Computed values

gas-phase ion-pair formation e⁻ + GeMe3(NMe2) → GeMe2(NMe2)⁺ + CH3⁻ + e⁻
functional: ωB97M-V//ωB97X-D3(BJ)
remark: not checked against measurements
thermochemical reaction threshold ΔE(0 K): 8.93 eV